YbFeGe (C2/m), (010) surface, d_slab = 8.2 Å
functional: DFT-r2SCAN
remark: doubtful
surface formation energy: 1.35 J/m^2

Fr2LiInCl6 (Fm-3m), substitutional Si impurity at the In site, on 1 of 4 sublattice sites
functional: DFT-HSE06
calculated largest Eg near the Fermi energy: 2.783 eV
calculated E_gap (HOMO-LUMO): 0.833 eV
net magnetic moment of the simulation cell (spin only): 1 μ_B
maximum site-projected spin moment: 0.282 μ_B

ordered Sn0.3125Ge0.3125Si0.375 (P3m1), substitutional In impurity at the Ge site (site 5 of 5), on 1 of 15 sublattice sites
functional: vdW-DF3-opt1
calculated E_gap (HOMO-LUMO): 0.000 eV

MoPb3O8 (Immm)
functional: PBEsol+DMFT
calculated E_gap: 0.00 eV

Sc6ReO12 (R-3), neutral He at an interstitial site, 38-atom supercell
functional: MVS
net magnetic moment of the simulation cell (spin only): 1.998 μ_B
maximum site-projected spin moment: 0.758 μ_B

Pt7Zn2 (P-31m)
functional: SOGGA11
N(E) within ~0.4 eV of EF: 0.717 states/eV per atom

MgIn8 (I4/mmm), substitutional Sn impurity at the Mg site, on 1 of 4 sublattice sites
functional: DFT-HSE06
N(E) within ~0.4 eV of EF: 0.412 states/eV per atom

In2GaAlSb4 (Pm), neutral In vacancy (site 3 of 4), 32-atom simulation cell, with respect to the elemental phases
functional: PET-OMAD-S (machine-learned potential)
E_f: 2.17 eV